With DFT-r2SCAN, we obtain for NbPaO₅ (Pnma, orthorhombic) a maximum IR mode intensity of 3552 km/mol per formula unit, a total integrated infrared absorption intensity per unit volume of 160.08 km/mol per Å³, a strongest IR peak intensity normalized to the sum of all IR intensities of 22 % and a maximum zone-center phonon frequency without the nonanalytic correction of 895 cm⁻¹.